Compound & Symmetry & Case & Theory & Remark & Result \\
\hline
monoclinic NaLiH$_2$S$_2$ & C2, #5 & - & DFT (r2SCAN) & - & hole mass (harmonic mean over directions) 1.540 m_e \\
ZnSn & Pm-3m & - & MACE-MPA-0 (machine-learned potential) & - & volume 22.2 Å³ per atom \\
Sn3O4 & P21/c & - & DFT (LDA) & - & lowest optical phonon at the zone centre (negative if imaginary) 79.74 cm⁻¹ \\
orthorhombic In$_2$TeS & Pmn2$_1$, #31 & uniaxial strain ε = -1% along [001] & hybrid DFT (HSE06) & - & calculated band gap 1.91 eV \\
trigonal CaMg$_2$PAs & P3m1, #156 & - & DFT-PBEsol & - & static dielectric constant 15.2 \\
Ca2ZrTiN4 & P4mm & - & DFT-PBEsol & doubtful: two programs disagree under PBEsol & mean electronic relative permittivity 7.879; long-wavelength refractive index (mean over directions) 2.807 \\
tetragonal AgCr$_2$BiF$_8$ & I422, #97 & - & M06-2X & - & largest spin moment on one atom 3.748 μB \\
rhombohedral Cd$_4$SnTe$_5$ & R3m, #160 & - & hybrid DFT (HSE06) & - & density 5.372 g/cm³; mean distance to the nearest neighbour 2.862 Å; lattice constant a 4.644 Å; lattice constant c 59.89 Å; mean distance from the Sn site to its 4 nearest neighbours 3.118 Å \\
Ba4Tl3InBi3As & Cm & - & MACE-MPA-0+D3(BJ) (machine-learned potential) & - & bulk modulus 30 GPa \\
T′-phase lanthanum copper oxide & - & biaxial ε$_∥$ = +1%, (110) plane & hybrid DFT (HSE06) & - & density of states within about 0.2 eV of the Fermi level 0.085 states/eV per atom; energy relative to the unstrained cell 2.598 meV/atom; mean in-plane stress, positive in tension 2.855 GPa \\
ScRhAu2 & P4/mmm & - & DFT (r2SCAN) & - & resistivity times mean free path, ρλ (along c) 53.06 10⁻¹⁶ Ω m² \\
half-Heusler MgPtSb & F$\bar{4}$3m, #216 & biaxial ε$_∥$ = +0.5%, (110) plane & DFT-PBEsol & - & density of states within about 0.2 eV of the Fermi level 0.415 states/eV per atom; mean Fermi velocity 7.937 10⁵ m/s; energy relative to the unstrained cell 0.484 meV/atom; mean in-plane stress, positive in tension 0.725 GPa \\
orthorhombic Au$_4$AgSn$_3$ & Pmm2, #25 & uniaxial strain ε = -2% along [001] & PET-OMat-S (machine-learned potential) & - & volume 23.0 Å³ per atom \\
orthorhombic KNa$_2$CdH$_5$ & Immm, #71 & - & PBE0-1/3 & - & calculated smallest direct gap 4.221 eV \\
orthorhombic Hf$_2$VIrO$_8$ & Cmm2, #35 & - & DFT-PBEsol & without LO-TO splitting & highest zone-center phonon 788 cm⁻¹ \\
hexagonal Ca$_2$Ag$_6$AlGa$_3$ & P$\bar{6}$m2, #187 & - & r2SCAN+SOC & - & density of states within about 0.4 eV of the Fermi level 0.361 states/eV per atom \\